## Mg2GeO4 (magnesium orthogermanate) (Fddd, #70), (001) slab, d_slab = 5.4 Å
r²SCAN results
E_vac − E_VBM: 6.87 eV

## (110)-oriented TiTaNb2N4 surface (P4mm, #99), d_slab = 4.3 Å
r²SCAN results
work function φ: 2.84 eV

## (10-10)-oriented IrPd2Te6 surface (P-31m, #162), d_slab = 12.3 Å
HISS results
theoretical E_gap: 0.00 eV

## BaSrSnS4 (P21/m, #11)
MACE-MPA-0+D3(BJ) (machine-learned potential) results
E_form: -1.55 eV/atom

## TiIrO4 (I41md, #109)
PBEsol results
lowest optical phonon frequency at Γ (imaginary shown as negative): 118.6 cm-1

## orthorhombic Pd3Fr2Te4 (Fmmm, No. 69), Sr incorporated on the Fr sublattice, substituted fraction x = 1/8
HSE06 results
remark: doubtful: it includes the strain energy of another functional's geometry
substitutional energy: 0.45 eV

## Cd3Zn2S4Te (C2, #5), silver substitutional on cadmium (Ag_Cd) (site 1 of 3), substitution level 1/9
r²SCAN results
remark: doubtful
M_tot per cell: 0.500 μ_B
largest local magnetic moment (spin contribution): 0.104 μ_B

## InHS (P-1, #2), chlorine substitutional on sulfur (Cl_S), substitution level 1/8
HSE06+D3(BJ) results
remark: doubtful: it includes the strain energy of another functional's geometry
substitutional energy: 0.99 eV

## Na5InO4 (Pmmn), (010) surface, 15.2 Å film
MVS results
electron affinity: 1.57 eV

## B2 YIn, neutral missing indium atom (v_In), supercell size: 32 atoms
r²SCAN results
density of electronic states g(E) within roughly 0.4 eV on either side of the Fermi level: 0.561 states/eV per atom

## Mo5Ge3C (P63/mcm)
HSE06 results
density of electronic states g(E) within roughly 0.4 eV on either side of the Fermi level: 0.506 states/eV per atom

## Rb2VF2Cl4 (C2/m), (110) surface, 5.6 Å film
LDA+U results
magnetization M: 0.11 μB/atom